Calculated properties

Task: estimate the LDA result for niobium tungsten zirconium selenide (Nb$_{2}$WZrSe$_{8}$) (Imm2, #44).
Answer: density of states within about 0.4 eV of the Fermi level 0.646 states/eV per atom

Q: What does rev-vdW-DF2 give for Mo3VS2Te6 (Pmm2) (+3% biaxial strain in the (010) plane)?
A: The density of states within about 0.4 eV of the Fermi level is 0.400 states/eV per atom and the mean in-plane stress, positive in tension is 4.098 GPa.

Q: What does LDA give for E-phase NiSiTi?
A: The density of states within about 0.4 eV of the Fermi level is 0.503 states/eV per atom.

Q: What does LDA give for tantalum carbide (Ta$_{5}$C$_{6}$) (P6$_{3}$/mcm, #193) (in the Ta$_{5}$N$_{6}$ lattice) (remark: doubtful: the average over energy may be far from the value at the Fermi level itself, and can even change the other way)?
A: The density of states within about 0.4 eV of the Fermi level is 0.360 states/eV per atom.